First-principles data

With r²SCAN ΔSCF, we obtain for a Ga atom (with a share of the trapped electrons; neighbours O at 1.88, 1.88 and 1.93 Å; nearest metal Ga at 2.56 Å; 1.51 Å from the defect) at an O vacancy (charge 0; the missing O was bonded to 2 In and 2 Ga; nearest metals Ga at 1.5 Å, Ga at 1.7 Å, In at 2.5 Å, In at 2.7 Å and In at 3.6 Å) in amorphous In-Ga-O with In:Ga = 3:1 (remark: not checked against measurements; a learned potential made the glass) a Ga 2p XPS binding energy shift vs. the mean over Ga atoms in the defect-free film of -0.11 eV.
With PBEsol ΔSCF on r²SCAN geometries, we obtain for In on Ga's site next to a vacancy of Ga in wurtzite GaN [P63mc] (charge -3, atom: Ga with 4 N at 1.84 to 1.99 Å, 3.1 Å from the defect) (remark: such values missed their lab check, which had only other elements) a Ga 2p XPS chemical shift relative to the defect-free host of -1.43 eV.
Calculations on the complex formed by a Ga atom occupying a Si lattice site and an interstitial K atom in low quartz (silicon(IV) oxide) (charge 0, atom: Ga with 4 O at 1.77 to 1.85 Å, part of the defect) with r²SCAN ΔSCF (remark: such values missed their lab check, which had only other elements) yield a Ga 2p core-level shift with respect to Ga_Si in the -1 charge state of 1.25 eV, an initial-state Ga 2p binding-energy shift with respect to the Ga_Si defect with charge -1 of 1.27 eV and a final-state relaxation contribution to the Ga 2p BE shift (reference: Ga on the Si sublattice at charge -1) of -0.02 eV.
Calculations on a metal with a share of the trapped electrons at interstitial H (charge -1; with two electrons trapped on metals) in a-InGaZnO₄ (cooling rate 3 K/ps) with HSE06 ΔSCF on r²SCAN geometries (remark: not checked against measurements; a learned potential made the glass; without the cell's charged background, about 0.2 eV higher per unit of positive charge; some sites may ionize in a larger cell; most sites include a lasting rearrangement of the glass; most sites are probably less stable than at charge +1) yield a Ga 2p ⟨ΔEb⟩ over 11 Ga sites (zero at the mean Ga binding energy of the film without defects) of -0.49 eV, a minimum Ga 2p core-level binding-energy shift over 11 Ga sites (relative to the Ga mean in the defect-free film) of -1.18 eV, a Ga 2p core-level binding energy shift relative to the Ga average in the defect-free film (maximum over 11 sites where the atom is Ga) of -0.10 eV, a Zn 2p ⟨ΔEb⟩ over 6 Zn sites (zero at the mean Zn binding energy of the film without defects) of -0.10 eV, a minimum Zn 2p core-level binding-energy shift over 6 Zn sites (relative to the Zn mean in the defect-free film) of -0.28 eV and a Zn 2p core-level binding energy shift relative to the Zn average in the defect-free film (maximum over 6 sites where the atom is Zn) of 0.07 eV.